DFT results

| compound | symmetry | case | method | result |
|---|---|---|---|---|
| orthorhombic SiS₂ | - | substitutional germanium impurity at the sulfur site, substituted fraction x = 1/24 | rVV10 | ΔE_sub 2.58 eV |
| Sc4In3N7 | R3 | - | MACE-MPA-0+D3(BJ) (machine-learned potential) | formation energy from the elements -1.14 eV/atom |